Computed values

rhombohedral Mg2Ti3Pt23 [No. 166] by DFT-r2SCAN => bulk modulus 247 GPa
monoclinic OsAs4 [No. 14] by r2SCAN+rVV10 => bulk modulus 137 GPa
tetragonal ZnAl3SnN5 [No. 82] by DFT-r2SCAN => bulk modulus 183 GPa
monoclinic CoGa3O6 [No. 11] by DFT-r2SCAN => bulk modulus 190 GPa
rhombohedral ScInAl2O6 [No. 146] by DFT-r2SCAN => bulk modulus 193 GPa
tetragonal Zr2N [No. 136] by DFT-r2SCAN => bulk modulus 184 GPa
rhombohedral Zr6ON6 [No. 160] by DFT-r2SCAN => bulk modulus 238 GPa
triclinic Pa2GeO6 [No. 2] by DFT-r2SCAN => bulk modulus 55 GPa
orthorhombic ZnGaPS [No. 25] by DFT-r2SCAN => bulk modulus 82 GPa
orthorhombic Sr10Al4Si6O [No. 71] by DFT-r2SCAN => bulk modulus 44 GPa
scheelite-type PuGeO4 by r2SCAN+rVV10 => bulk modulus 201 GPa
rhombohedral MoB6O12 [No. 148] by r2SCAN+rVV10 => bulk modulus 20 GPa
monoclinic CuIn4Nb5O20 [No. 13] by DFT-r2SCAN => bulk modulus 181 GPa
monoclinic Bi7Cu8GeS16 [No. 6] by DFT-r2SCAN => bulk modulus 55 GPa
Ta3VP4 [Pmm2] by DFT-r2SCAN => bulk modulus 205 GPa
orthorhombic Y2NiSi3 [No. 70] by DFT-r2SCAN => bulk modulus 112 GPa
hexagonal Hf3Ti3BBi2 [No. 189] by DFT-r2SCAN => bulk modulus 121 GPa
sodalite-type LaB3C3 by DFT-r2SCAN => bulk modulus 253 GPa
Co8Al7 [P-3m1] by DFT-r2SCAN => bulk modulus 193 GPa
cubic Th3Ni3As4 [No. 220] by r2SCAN+rVV10 => bulk modulus 132 GPa
Tb2Fe2NiSi5 [Ibam] by DFT-r2SCAN => bulk modulus 133 GPa
monoclinic V17S32 [No. 12] by DFT-PBEsol => bulk modulus 52 GPa
tetragonal Sc3Ni5B2 [No. 127] by DFT-r2SCAN => bulk modulus 152 GPa
LuIr2B2 [I4/mmm] by DFT-PBEsol => bulk modulus 186 GPa
Ca8Mg7Ge9O32 [P1] by DFT-r2SCAN => bulk modulus 100 GPa
monoclinic GdY17Ga6O36 [No. 8] by DFT-r2SCAN => bulk modulus 150 GPa
triclinic LiCu4Mg5(SO4)5F5 [No. 2] by DFT-r2SCAN => bulk modulus 65 GPa
rhombohedral Co2GeSi3 [No. 166] by DFT-r2SCAN => bulk modulus 176 GPa
hexagonal Au7Hg [No. 187] by DFT-r2SCAN => bulk modulus 141 GPa
YThSi2 [P21/m] by DFT-r2SCAN => bulk modulus 97 GPa
dehydroxylated pyrophyllite (Al2Si4O11) by r2SCAN+D4 => bulk modulus 56 GPa
γ-MgAgSb by r2SCAN+rVV10 => bulk modulus 69 GPa